Calculated properties

Crystal	Case	Method	Remark	Initial-state In 1s binding-energy shift (relative to its element's mean in the defect-free film) [eV]	Initial-state In 1s binding-energy shift (relative to the same atom without the defect) [eV]
amorphous InGaZnO4 with a low mass density of 4.75 g cm⁻³	In atom (bonded to 4 O and 1 H; to 4 O without the defect; 2.28 Å from the defect) at interstitial H (charge -1; as H on metal; nearest metals Ga at 1.6 Å, In at 2.3 Å, Zn at 2.7 Å, Ga at 3.0 Å and Ga at 3.0 Å)	r2SCAN	not checked against measurements; a learned potential made the glass; usually not the lowest form at this charge; includes a lasting rearrangement of the glass; without the cell's charged background, about 0.2 eV higher per unit of positive charge; with the core hole its sign may differ	-0.03	-0.47